SrPdMnGe2 (F222, #22) was studied in DFT-HSE06, where its density of states within about 0.4 eV of the Fermi level equals 0.347 states/eV per atom, its spin polarisation near the Fermi level equals 16.60 % and its largest spin moment on one atom equals 4.301 μB. WZr4TiN6 (P4mm, #99) (at the lattice parameters of HfZr4TiN6) was studied in optB88-vdW, where its density of states within about 0.4 eV of the Fermi level equals 0.457 states/eV per atom.